r2SCAN on r2SCAN+rVV10 geometries gives substitutionally doped 2H-WSe$_2$ (P63/mmc, Br on Se, site fraction 6.25%, N_Br = 2.0×10²¹ cm⁻³) (bulk layered compound, periodic impurities in the neutral charge state, lattice vectors from r2SCAN+rVV10 before doping, SOC off) (remark: not checked against measurements) an energy of the conduction-band valley on the K→H line at 0.25 of its length relative to the CB minimum, undoped host of 0.255 eV, a doped-minus-undoped energy of the conduction valley at 0.25 of the way from K to H relative to the conduction band edge of 0.244 eV, a depth of the valence valley at K below the valence band edge in the undoped host of 0.225 eV and a shift on doping of the K hole-valley depth below the valence band maximum of -0.051 eV. LAK on r2SCAN+rVV10 geometries predicts that hexagonal 2H-WSe$_2$ (P63/mmc) with W sites 4.17% occupied by Tc (6.7×10²⁰ dopants/cm³) (bulk layered crystal, periodic neutral dopants, undoped r2SCAN+rVV10 lattice, site symmetry mm2, no SOC) (remark: not checked against measurements; another form is close in energy, and other methods may prefer it) has an energy of the conduction-band valley on the K→H line at 0.25 of its length relative to the CB minimum, undoped host of 0.263 eV, a doped-minus-undoped energy of the conduction valley at 0.25 of the way from K to H relative to the conduction band edge of 0.017 eV, a depth of the valence valley at K below the valence band edge in the undoped host of 0.222 eV and a shift on doping of the K hole-valley depth below the valence band maximum of -0.016 eV. TASK on r2SCAN+rVV10 geometries gives hexagonal 2H-MoSe$_2$ (P63/mmc) with Se sites 1% occupied by N (3.2×10²⁰ dopants/cm³) (bulk layered compound, periodic impurities in the neutral charge state, lattice vectors from r2SCAN+rVV10 before doping, SOC off) (remark: not checked against measurements; its carriers are neither clearly free nor bound) an energy of the conduction-band valley on the K→H line at 0.25 of its length relative to the CB minimum, undoped host of 0.033 eV, a doped-minus-undoped energy of the conduction valley at 0.25 of the way from K to H relative to the conduction band edge of -0.047 eV and a depth of the valence valley at K below the valence band edge in the undoped host of 0.329 eV. TASK on r2SCAN+rVV10 geometries gives hexagonal 2H-WSe$_2$ (P63/mmc) with Se sites 2.08% occupied by O (6.7×10²⁰ dopants/cm³) (bulk layered compound, periodic impurities in the neutral charge state, lattice vectors from r2SCAN+rVV10 before doping, SOC off) (remark: not checked against measurements) an energy of the conduction-band valley on the K→H line at 0.25 of its length relative to the CB minimum, undoped host of 0.097 eV, a depth of the valence valley at K below the valence band edge in the undoped host of 0.222 eV and a shift on doping of the K hole-valley depth below the valence band maximum of 0.070 eV.